## face-centered cubic Al(111) grown on cubic antiperovskite Sr3BiN(110)
r²SCAN+rVV10 results
remark: this method failed a lab check: work of separation
ideal work of separation (W_sep): 0.712 J/m^2

## Pnma Ir2Si(010) on P-1 HfZrO4(001) [baddeleyite (001)]
r²SCAN+rVV10 results
remark: this method failed a lab check: work of separation
ideal work of separation (W_sep): 1.61 J/m^2

## body-centered cubic Li(110) grown on orthorhombic Zr3AlN(010)
r²SCAN+rVV10 results
ideal work of separation (W_sep): 2.16 J/m^2
closest atomic contact across the interface: 2.61 angstrom
V_CPD: -0.815 eV

## hexagonal YCu5(10-10) grown on hexagonal YGa2(11-20)
r²SCAN+rVV10 results
ideal work of separation (W_sep): 2.87 J/m^2
closest atomic contact across the interface: 2.35 angstrom
V_CPD: -0.0933 eV

## face-centered cubic Pt(100) grown on K2NiF4-type Ba2ZrS4(001)
r²SCAN+rVV10 results
remark: this method failed a lab check: work of separation
ideal work of separation (W_sep): 1.82 J/m^2

## orthorhombic Ti9Se2(010) grown on rhombohedral RbLaSe2(10-11)
r²SCAN+rVV10 results
remark: this method failed a lab check: work of separation
ideal work of separation (W_sep): 0.972 J/m^2

## Pm-3m NbO(100) on Fm-3m NiSi2(110)
r²SCAN+rVV10 results
ideal work of separation (W_sep): 3.22 J/m^2
closest atomic contact across the interface: 2.49 angstrom
V_CPD: -1.74 eV

## cubic HfC(100) grown on monoclinic Ba3As14(001)
r²SCAN+rVV10 results
remark: this method failed a lab check: work of separation
ideal work of separation (W_sep): 0.664 J/m^2